With GGA-PBEsol, we obtain for a (11-20)-oriented InGaAsP surface in P3m1 (8.3 Å film) an electron affinity of 3.8 eV.
Calculations on Cd4TeSe3 in P-43m with r2SCAN+rVV10 (remark: doubtful: it includes the strain energy of another functional's geometry) yield an energy of mixing from CdTe and CdSe in the F-43m structure of 11.12 meV/atom.